the reaction TaI5* + Al* → TaI4* + AlI* on Al-terminated Al3Ta(110) precovered with 17.2 Al per nm², 1.4 nm² cell / r2SCAN+rVV10//rev-vdW-DF2 (remark: the same calculation in rev-vdW-DF2 missed its lab check on clean surfaces' barriers; the surface itself rearranges; close to its periodic image, so may depend on the cell's size; the barrier may be too low, as DFT didn't follow the whole path; a lower minimum lies just before the saddle; DFT didn't follow the whole path) / Ea relative to separately adsorbed reactants: 0.19 eV